a-Ga-Zn-O (cation ratio Ga:Zn = 2:1), O atom (bonded to 2 Ga; 3.48 Å from the defect) at an O vacancy (charge +2; the missing O was bonded to 3 Ga; nearest metals Ga at 1.7 Å, Ga at 1.9 Å, Ga at 2.5 Å, Ga at 3.3 Å and Zn at 3.3 Å); DFT (r2SCAN) (remark: not checked against measurements; a learned potential made the glass; includes a lasting rearrangement of the glass; without the cell's charged background, about 0.2 eV higher per unit of positive charge; with the core hole its sign may differ); initial-state contribution to the O 1s binding energy shift from the average over O atoms in the defect-free film: -0.52 eV; initial-state contribution to the O 1s binding energy shift, referenced to the same atom with no defect present: -0.15 eV
a-In-Ga-O (cation ratio In:Ga = 1:5), O atom (bonded to 2 In and 2 Ga; 3.15 Å from the defect) at an O vacancy (charge +2; the missing O was bonded to 3 Ga; nearest metals Ga at 1.7 Å, Ga at 2.1 Å, Ga at 2.2 Å, Ga at 2.5 Å and Ga at 3.3 Å); DFT (r2SCAN) (remark: not checked against measurements; a learned potential made the glass; without the cell's charged background, about 0.2 eV higher per unit of positive charge; with the core hole its sign may differ); initial-state contribution to the O 1s binding energy shift from the average over O atoms in the defect-free film: 0.09 eV; initial-state contribution to the O 1s binding energy shift, referenced to the same atom with no defect present: 0.01 eV
a-Ga-Zn-O (cation ratio Ga:Zn = 1:2), O atom (bonded to 1 Ga and 3 Zn; 2.86 Å from the defect) at an O vacancy (charge 0; the missing O was bonded to 1 Ga and 2 Zn; nearest metals Ga at 1.5 Å, Zn at 1.5 Å, Zn at 1.9 Å, Ga at 3.0 Å and Zn at 3.3 Å); DFT (r2SCAN) (remark: not checked against measurements; a learned potential made the glass; with the core hole its sign may differ); initial-state contribution to the O 1s binding energy shift from the average over O atoms in the defect-free film: -0.13 eV; initial-state contribution to the O 1s binding energy shift, referenced to the same atom with no defect present: 0.10 eV
amorphous InGaZnO4 of low density (5.24 g/cm³), O atom (neighbours Ga at 1.82 Å (which has 4 O), In at 2.16 Å (5 O), In at 2.19 Å (6 O); 3.47 Å from the defect) at an O vacancy with one H 2.3 Å away (charge +1; as H on metal; the missing O was bonded to 1 In, 1 Ga and 1 Zn; the metals nearest to the vacant site are In at 2.1 Å, Zn at 2.4 Å, Ga at 3.3 Å, In at 3.5 Å and Zn at 3.7 Å); DFT (r2SCAN) (remark: not checked against measurements; a learned potential made the glass; includes a lasting rearrangement of the glass; without the cell's charged background, about 0.2 eV higher per unit of positive charge; with the core hole its sign may differ); initial-state contribution to the O 1s binding energy shift from the average over O atoms in the defect-free film: -0.26 eV; initial-state contribution to the O 1s binding energy shift, referenced to the same atom with no defect present: -0.61 eV
a-In–Ga–Zn–O with cation ratio In:Ga:Zn = 1:1:2, O atom (neighbours Ga at 1.81 Å (which has 4 O), Ga at 2.01 Å (4 O), In at 2.11 Å (4 O); 2.4 Å from the defect) at interstitial H (charge -1; as H on metal; nearest metals Ga at 1.6 Å, In at 2.2 Å, Zn at 2.6 Å, Zn at 2.7 Å and Ga at 3.6 Å); DFT (r2SCAN) (remark: not checked against measurements; a learned potential made the glass; usually not the lowest form at this charge; includes a lasting rearrangement of the glass; without the cell's charged background, about 0.2 eV higher per unit of positive charge; with the core hole its sign may differ); initial-state contribution to the O 1s binding energy shift from the average over O atoms in the defect-free film: -0.15 eV; initial-state contribution to the O 1s binding energy shift, referenced to the same atom with no defect present: -0.93 eV
a-In-Ga-O (cation ratio In:Ga = 1:2), O atom (bonded to 1 In and 2 Ga; 3.72 Å from the defect) at interstitial H (charge -1; as H on metal; nearest metals Ga at 1.6 Å, Ga at 1.8 Å, Ga at 2.9 Å, Ga at 3.1 Å and In at 3.2 Å); DFT (r2SCAN) (remark: not checked against measurements; a learned potential made the glass; usually not the lowest form at this charge; includes a lasting rearrangement of the glass; without the cell's charged background, about 0.2 eV higher per unit of positive charge; with the core hole its sign may differ); initial-state contribution to the O 1s binding energy shift from the average over O atoms in the defect-free film: 0.14 eV; initial-state contribution to the O 1s binding energy shift, referenced to the same atom with no defect present: -0.03 eV
amorphous In-Zn oxide (In:Zn = 1:1), O atom (bonded to 1 In and 3 Zn; 2.55 Å from the defect) at an O vacancy with one H 2.3 Å away (charge -1; as H on metal; the missing O was bonded to 1 In and 3 Zn; the metals nearest to the vacant site are In at 1.9 Å, Zn at 2.0 Å, Zn at 2.2 Å, Zn at 2.2 Å and In at 3.0 Å); DFT (r2SCAN) (remark: not checked against measurements; a learned potential made the glass; it may ionize in a larger cell; metals trap two of the electrons, and in HSE06 such forms are almost never as stable as charge +1; without the cell's charged background, about 0.2 eV higher per unit of positive charge; with the core hole its sign may differ); initial-state contribution to the O 1s binding energy shift from the average over O atoms in the defect-free film: -0.04 eV; initial-state contribution to the O 1s binding energy shift, referenced to the same atom with no defect present: 0.30 eV
a-In–Ga–Zn–O with cation ratio In:Ga:Zn = 3:1:1, O atom (bonded to 2 In and 2 Zn; 2.41 Å from the defect) at interstitial H (charge -1; as a hydroxyl; nearest metals Zn at 2.4 Å, Zn at 2.7 Å, In at 2.7 Å, In at 2.9 Å and In at 2.9 Å); DFT (r2SCAN) (remark: not checked against measurements; a learned potential made the glass; metals trap two of the electrons, and in HSE06 such forms are almost never as stable as charge +1; includes a lasting rearrangement of the glass; without the cell's charged background, about 0.2 eV higher per unit of positive charge; with the core hole its sign may differ); initial-state contribution to the O 1s binding energy shift from the average over O atoms in the defect-free film: 0.21 eV; initial-state contribution to the O 1s binding energy shift, referenced to the same atom with no defect present: 0.23 eV
a-In-Ga-O (cation ratio In:Ga = 3:1), O atom (neighbours In at 2.12 Å (which has 5 O), In at 2.12 Å (6 O), In at 2.18 Å (5 O); 2.54 Å from the defect) at an O vacancy holding one H (charge +1; as H on metal; the missing O was bonded to 3 In and 1 Ga; nearest metals Ga at 2.0 Å, In at 2.1 Å, In at 2.2 Å, In at 2.4 Å and In at 3.6 Å); DFT (r2SCAN) (remark: not checked against measurements; a learned potential made the glass; without the cell's charged background, about 0.2 eV higher per unit of positive charge; with the core hole its sign may differ); initial-state contribution to the O 1s binding energy shift from the average over O atoms in the defect-free film: -0.01 eV; initial-state contribution to the O 1s binding energy shift, referenced to the same atom with no defect present: 0.45 eV
a-In–Ga–Zn–O with cation ratio In:Ga:Zn = 2:3:1, O atom (bonded to 2 In and 1 Ga; 3.83 Å from the defect) at interstitial H (charge +1; as a hydroxyl; nearest metals Ga at 2.4 Å, Ga at 2.5 Å, Ga at 3.2 Å, Ga at 3.2 Å and In at 3.5 Å); DFT (r2SCAN) (remark: not checked against measurements; a learned potential made the glass; includes a lasting rearrangement of the glass; without the cell's charged background, about 0.2 eV higher per unit of positive charge; with the core hole its sign may differ); initial-state contribution to the O 1s binding energy shift from the average over O atoms in the defect-free film: -0.44 eV; initial-state contribution to the O 1s binding energy shift, referenced to the same atom with no defect present: 0.03 eV
a-In-Zn-O (cation ratio In:Zn = 1:3), O atom (bonded to 1 In and 3 Zn; 2.88 Å from the defect) at an O vacancy holding one H (charge +1; as H on metal; the missing O was bonded to 1 In and 3 Zn; nearest metals Zn at 1.8 Å, In at 2.1 Å, Zn at 2.5 Å, Zn at 2.6 Å and Zn at 2.9 Å); DFT (r2SCAN) (remark: not checked against measurements; a learned potential made the glass; without the cell's charged background, about 0.2 eV higher per unit of positive charge; with the core hole its sign may differ); initial-state contribution to the O 1s binding energy shift from the average over O atoms in the defect-free film: 0.42 eV; initial-state contribution to the O 1s binding energy shift, referenced to the same atom with no defect present: -0.03 eV
a-In–Ga–Zn–O with cation ratio In:Ga:Zn = 1:3:6, O atom (bonded to 1 Ga and 2 Zn; 3.48 Å from the defect) at an O vacancy (charge 0; the missing O was bonded to 2 Ga and 2 Zn; nearest metals Ga at 1.5 Å, Zn at 1.6 Å, Zn at 2.3 Å, Ga at 2.7 Å and Ga at 3.5 Å); DFT (r2SCAN) (remark: not checked against measurements; a learned potential made the glass; with the core hole its sign may differ); initial-state contribution to the O 1s binding energy shift from the average over O atoms in the defect-free film: -0.16 eV; initial-state contribution to the O 1s binding energy shift, referenced to the same atom with no defect present: 0.23 eV
amorphous In-Ga-Zn oxide (In:Ga:Zn = 5:1:6), O atom (bonded to 1 In, 1 Ga and 1 Zn; 1.92 Å from the defect) at interstitial H (charge +1; as a hydroxyl; nearest metals Zn at 2.4 Å, Ga at 2.5 Å, In at 2.7 Å, In at 2.7 Å and In at 3.0 Å); DFT (r2SCAN) (remark: not checked against measurements; a learned potential made the glass; includes a lasting rearrangement of the glass; without the cell's charged background, about 0.2 eV higher per unit of positive charge; with the core hole its sign may differ); initial-state contribution to the O 1s binding energy shift from the average over O atoms in the defect-free film: 0.07 eV; initial-state contribution to the O 1s binding energy shift, referenced to the same atom with no defect present: 0.36 eV
a-In-Ga-O (cation ratio In:Ga = 1:1), O atom (bonded to 1 In and 2 Ga; 2.89 Å from the defect) at an O vacancy holding one H (charge +1; as H on metal; the missing O was bonded to 1 In and 2 Ga; nearest metals Ga at 1.9 Å, In at 2.2 Å, Ga at 2.4 Å, Ga at 2.9 Å and Ga at 3.5 Å); DFT (r2SCAN) (remark: not checked against measurements; a learned potential made the glass; without the cell's charged background, about 0.2 eV higher per unit of positive charge; with the core hole its sign may differ); initial-state contribution to the O 1s binding energy shift from the average over O atoms in the defect-free film: 0.22 eV; initial-state contribution to the O 1s binding energy shift, referenced to the same atom with no defect present: 0.08 eV
amorphous In-Ga-Zn oxide (In:Ga:Zn = 1:2:1), O atom (bonded to 2 Ga and 2 Zn; 2.77 Å from the defect) at an O vacancy (charge 0; the missing O was bonded to 2 Ga and 1 Zn; nearest metals Ga at 1.6 Å, Ga at 1.9 Å, Zn at 2.6 Å, Ga at 3.0 Å and Ga at 3.1 Å); DFT (r2SCAN) (remark: not checked against measurements; a learned potential made the glass; with the core hole its sign may differ); initial-state contribution to the O 1s binding energy shift from the average over O atoms in the defect-free film: 0.35 eV; initial-state contribution to the O 1s binding energy shift, referenced to the same atom with no defect present: 0.02 eV
a-Ga-Zn-O (cation ratio Ga:Zn = 1:5), O atom (bonded to 4 Zn; 3.57 Å from the defect) at interstitial H (charge +1; as a hydroxyl; nearest metals Zn at 2.4 Å, Zn at 2.5 Å, Zn at 2.6 Å, Zn at 2.6 Å and Ga at 2.8 Å); DFT (r2SCAN) (remark: not checked against measurements; a learned potential made the glass; without the cell's charged background, about 0.2 eV higher per unit of positive charge; with the core hole its sign may differ); initial-state contribution to the O 1s binding energy shift from the average over O atoms in the defect-free film: 0.52 eV; initial-state contribution to the O 1s binding energy shift, referenced to the same atom with no defect present: -0.02 eV
a-In–Ga–Zn–O with cation ratio In:Ga:Zn = 2:1:1, O atom (bonded to 2 In and 1 Ga; 2.74 Å from the defect) at an O vacancy with one H 3.1 Å away (charge -1; as H on metal; the missing O was bonded to 1 Ga and 2 Zn; the metals nearest to the vacant site are Zn at 1.6 Å, Ga at 1.6 Å, Zn at 2.2 Å, Zn at 2.6 Å and In at 3.3 Å); DFT (r2SCAN) (remark: not checked against measurements; a learned potential made the glass; the structure isn't a minimum in HSE06; it may ionize in a larger cell; metals trap two of the electrons, and in HSE06 such forms are almost never as stable as charge +1; without the cell's charged background, about 0.2 eV higher per unit of positive charge; with the core hole its sign may differ); initial-state contribution to the O 1s binding energy shift from the average over O atoms in the defect-free film: -0.19 eV; initial-state contribution to the O 1s binding energy shift, referenced to the same atom with no defect present: -0.04 eV
amorphous In-Ga-Zn oxide (In:Ga:Zn = 2:1:3), O atom (bonded to 1 In, 1 Ga and 2 Zn; 2.85 Å from the defect) at an O vacancy holding one H (charge +1; as H on metal; the missing O was bonded to 2 In and 1 Ga; nearest metals In at 2.1 Å, In at 2.3 Å, Ga at 2.7 Å, Zn at 3.0 Å and Ga at 3.2 Å); DFT (r2SCAN) (remark: not checked against measurements; a learned potential made the glass; includes a lasting rearrangement of the glass; without the cell's charged background, about 0.2 eV higher per unit of positive charge; with the core hole its sign may differ); initial-state contribution to the O 1s binding energy shift from the average over O atoms in the defect-free film: -0.54 eV; initial-state contribution to the O 1s binding energy shift, referenced to the same atom with no defect present: 0.07 eV
a-In-Zn-O (cation ratio In:Zn = 1:2), O atom (neighbours Zn at 2.00 Å (which has 4 O), Zn at 2.01 Å (4 O), Zn at 2.06 Å (4 O), In at 2.06 Å (4 O); 2.26 Å from the defect) at an O vacancy (charge +2; the missing O was bonded to 2 In and 2 Zn; nearest metals Zn at 2.2 Å, In at 2.5 Å, In at 2.6 Å, Zn at 2.7 Å and Zn at 3.1 Å); DFT (r2SCAN) (remark: not checked against measurements; a learned potential made the glass; without the cell's charged background, about 0.2 eV higher per unit of positive charge; with the core hole its sign may differ); initial-state contribution to the O 1s binding energy shift from the average over O atoms in the defect-free film: 0.58 eV; initial-state contribution to the O 1s binding energy shift, referenced to the same atom with no defect present: 1.10 eV
amorphous In-Zn oxide (In:Zn = 5:1), O atom (bonded to 3 In and 1 Zn; 3.06 Å from the defect) at interstitial H (charge -1; as H on metal; nearest metals In at 1.8 Å, In at 1.9 Å, In at 3.0 Å, In at 3.5 Å and Zn at 3.6 Å); DFT (r2SCAN) (remark: not checked against measurements; a learned potential made the glass; usually not the lowest form at this charge; without the cell's charged background, about 0.2 eV higher per unit of positive charge; with the core hole its sign may differ); initial-state contribution to the O 1s binding energy shift from the average over O atoms in the defect-free film: -0.08 eV; initial-state contribution to the O 1s binding energy shift, referenced to the same atom with no defect present: -0.12 eV
a-In–Ga–Zn–O with cation ratio In:Ga:Zn = 1:4:1, O atom (bonded to 3 Ga; 3.31 Å from the defect) at an O vacancy (charge +2; the missing O was bonded to 2 Ga and 1 Zn; nearest metals Ga at 1.9 Å, Zn at 2.1 Å, Ga at 2.6 Å, Ga at 3.4 Å and Ga at 3.4 Å); DFT (r2SCAN) (remark: not checked against measurements; a learned potential made the glass; includes a lasting rearrangement of the glass; without the cell's charged background, about 0.2 eV higher per unit of positive charge; with the core hole its sign may differ); initial-state contribution to the O 1s binding energy shift from the average over O atoms in the defect-free film: -0.03 eV; initial-state contribution to the O 1s binding energy shift, referenced to the same atom with no defect present: 0.07 eV
amorphous Ga₂O₃ (a-Ga₂O₃), O atom (bonded to 3 Ga; 2.41 Å from the defect) at an O vacancy with one H 2.6 Å away (charge -1; as H on metal; the missing O was bonded to 4 Ga; the metals nearest to the vacant site are Ga at 1.5 Å, Ga at 1.8 Å, Ga at 2.3 Å, Ga at 2.3 Å and Ga at 3.3 Å); DFT (r2SCAN) (remark: not checked against measurements; a learned potential made the glass; metals trap two of the electrons; without the cell's charged background, about 0.2 eV higher per unit of positive charge; with the core hole its sign may differ); initial-state contribution to the O 1s binding energy shift from the average over O atoms in the defect-free film: -0.33 eV; initial-state contribution to the O 1s binding energy shift, referenced to the same atom with no defect present: -0.53 eV
a-Ga-Zn-O (cation ratio Ga:Zn = 5:1), O atom (bonded to 2 Ga and 1 Zn; to 3 Ga and 1 Zn without the defect; 3.68 Å from the defect) at interstitial H (charge -1; as a hydroxyl; nearest metals Ga at 2.3 Å, Ga at 2.6 Å, Ga at 2.7 Å, Zn at 3.0 Å and Ga at 3.2 Å); DFT (r2SCAN) (remark: not checked against measurements; a learned potential made the glass; metals trap two of the electrons; includes a lasting rearrangement of the glass; without the cell's charged background, about 0.2 eV higher per unit of positive charge; with the core hole its sign may differ); initial-state contribution to the O 1s binding energy shift from the average over O atoms in the defect-free film: -0.12 eV; initial-state contribution to the O 1s binding energy shift, referenced to the same atom with no defect present: 0.04 eV
amorphous In-Ga-Zn oxide (In:Ga:Zn = 3:2:1), O atom (bonded to 2 In and 2 Ga; 3.06 Å from the defect) at interstitial H (charge +1; as a hydroxyl; nearest metals Ga at 2.4 Å, In at 2.6 Å, Ga at 2.7 Å, Ga at 3.1 Å and Ga at 3.2 Å); DFT (r2SCAN) (remark: not checked against measurements; a learned potential made the glass; includes a lasting rearrangement of the glass; without the cell's charged background, about 0.2 eV higher per unit of positive charge; with the core hole its sign may differ); initial-state contribution to the O 1s binding energy shift from the average over O atoms in the defect-free film: 0.77 eV; initial-state contribution to the O 1s binding energy shift, referenced to the same atom with no defect present: 0.07 eV
a-In-Zn-O (cation ratio In:Zn = 2:1), O atom (bonded to 3 In; 1.84 Å from the defect) at an O vacancy holding two H (charge +2; as one H on metal and a hydroxyl; the missing O was bonded to 4 In; nearest metals In at 2.1 Å, In at 2.3 Å, In at 2.3 Å, In at 2.7 Å and Zn at 3.7 Å); DFT (r2SCAN) (remark: not checked against measurements; a learned potential made the glass; without the cell's charged background, about 0.2 eV higher per unit of positive charge; with the core hole its sign may differ); initial-state contribution to the O 1s binding energy shift from the average over O atoms in the defect-free film: 0.55 eV; initial-state contribution to the O 1s binding energy shift, referenced to the same atom with no defect present: 0.37 eV
amorphous In-Ga oxide (In:Ga = 2:1), O atom (bonded to 2 In and 1 Ga; 2.77 Å from the defect) at interstitial H (charge -1; as H on metal; nearest metals In at 1.8 Å, In at 2.0 Å, In at 3.0 Å, In at 3.4 Å and Ga at 3.5 Å); DFT (r2SCAN) (remark: not checked against measurements; a learned potential made the glass; usually not the lowest form at this charge; includes a lasting rearrangement of the glass; without the cell's charged background, about 0.2 eV higher per unit of positive charge; with the core hole its sign may differ); initial-state contribution to the O 1s binding energy shift from the average over O atoms in the defect-free film: -0.12 eV; initial-state contribution to the O 1s binding energy shift, referenced to the same atom with no defect present: -0.04 eV